Compound; Space group; System; Method; Remark; Surface energy [J/m2]
tetragonal Ag₃SiTe₄ (100) surface; I4̄2m; 12.3 Å thick film; r2SCAN; doubtful: the cells may differ in a second way, such as a distortion that only some of them made, so their differences needn't come from the stated change; 0.31
cubic Y₂CoZn intermetallic; Fm3̄m; (110)-oriented surface, 4.8 Å thick film; r2SCAN; -; 1.03
orthorhombic cesium lithium copper bromide CsLiCu₂Br₄ (010) surface; I222; 12.5 Å thick film; HISS+SOC; doubtful: it includes the strain energy of another functional's geometry; 0.07
rhombohedral SrPtAl₂ intermetallic; R3̄m; (101̄0)-oriented surface, 9.9 Å thick film; MACE-MPA-0 (machine-learned potential); -; 1.06
monoclinic NaO₂Br (010) surface; P2₁/c; 17.0 Å thick film; WC; doubtful: it includes the strain energy of another functional's geometry; 0.20
rhombohedral RuPt₂Au intermetallic; R3̄m; (112̄0)-oriented surface, 4.1 Å thick film; PBEsol; -; 2.24
tetragonal Ru₃CoNiAl₅ intermetallic; P4mm; (110)-oriented surface, 4.2 Å thick film; MACE-MPA-0 (machine-learned potential); -; 2.09
orthorhombic ScIrAl₂ intermetallic; Cmcm; (001)-oriented surface, 14.0 Å thick film; PBEsol; -; 1.76
rhombohedral Ir₃Zn₂ intermetallic; R3̄m; (101̄1)-oriented surface, 7.1 Å thick film; PET-OMAD-S (machine-learned potential); -; 2.32
monoclinic bismuth oxide BiO₂ (110) surface; C2/c; 15.4 Å thick film; PBEsol; -; 0.93
CaLaNiCu; Amm2; (110) surface, 8.5 Å film; HSE06; doubtful: it includes the strain energy of another functional's geometry; 0.77
tetragonal zirconium tantalum silicide ZrTaSi (001) surface; I4/mmm; 14.6 Å thick film; LDA; doubtful: it includes the strain energy of another functional's geometry; 2.07
tetragonal Sr₂Cu intermetallic; I4/mcm; (101)-oriented surface, 10.3 Å thick film; r2SCAN+SOC; doubtful: it includes the strain energy of another functional's geometry; 0.39
MgAl2B6; P6/mmm; (10-10) surface, 4.5 Å film; MS-B86bl; doubtful: it includes the strain energy of another functional's geometry; 2.74
tetragonal strontium palladium silver silicide SrPdAgSi₂ (100) surface; I4̄m2; 4.3 Å thick film; PET-OMat-S (machine-learned potential); -; 0.80
PbSnSe2; Cmmm; (100) surface, 10.6 Å film; PBEsol; doubtful; 0.40
orthorhombic NbWMo₄ intermetallic; Cmm2; (010)-oriented surface, 4.5 Å thick film; r2SCAN+SOC; doubtful: it includes the strain energy of another functional's geometry; 2.90
tetragonal U₂Rh₂In intermetallic; P4/mbm; (100)-oriented surface, 11.3 Å thick film; LDA; doubtful: it includes the strain energy of another functional's geometry; 1.94
tetragonal lanthanum scandium germanide La₂ScGe₂ (100) surface; P4/mbm; 14.9 Å thick film; HISS+SOC; doubtful: it includes the strain energy of another functional's geometry; 1.33
AgCl; P42/mnm; (110) surface, 12.5 Å film; OFR2; doubtful: it includes the strain energy of another functional's geometry; 0.15
monoclinic gallium aluminum phosphide GaAlP₂ (001) surface; P2₁/m; 12.9 Å thick film; HSE06; -; 0.36
tetragonal K₂CdGeO₄ (100) surface; I4̄; 8.8 Å thick film; LDA; doubtful: it includes the strain energy of another functional's geometry; 0.66
hexagonal Co₃Ni₂Ag intermetallic; P6̄m2; (112̄0)-oriented surface, 5.1 Å thick film; r2SCAN; -; 1.90
tetragonal Y₂PtIn intermetallic; P4/mmm; (110)-oriented surface, 12.5 Å thick film; optB88-vdW; doubtful: it includes the strain energy of another functional's geometry; 1.16
B2NP; Pmc21; (110) surface, 12.5 Å film; PET-OMAD-S (machine-learned potential); -; 0.61
orthorhombic hafnium cobalt silicide HfCoSi (001) surface; Pnma; 10.5 Å thick film; r2SCAN; -; 2.87
CaAuAs; P63mc; (11-20) surface, 4.4 Å film; HSE06; doubtful: it includes the strain energy of another functional's geometry; 0.83
CrNiN2; I-42d; (110) surface, 7.6 Å film; PBEsol; -; 1.54
tetragonal RhPt₂Al₃ intermetallic; P4/mmm; (110)-oriented surface, 10.3 Å thick film; PET-OMAD-S (machine-learned potential); -; 1.47
Ni2AgAl3; P3m1; (11-20) surface, 4.2 Å film; r2SCAN; -; 1.52
tetragonal scandium niobium germanide ScNbGe (001) surface; P4/nmm; 22.1 Å thick film; r2SCAN+SOC; -; 1.10
tetragonal Zr₄GeSi (101) surface; P4/mcc; 4.1 Å thick film; PBEsol; -; 2.07